LAK predicts that Pt2 Si2 Y1 in P4/nmm, tetragonal (r2SCAN structure) has a ⟨v$_F$⟩ of 6.44 ×10⁵ m/s. r2SCAN + spin-orbit coupling predicts that B1 La1 Pt2 in P6$_2$22, hexagonal (r2SCAN structure) has a ⟨v$_F$⟩ of 4.11 ×10⁵ m/s.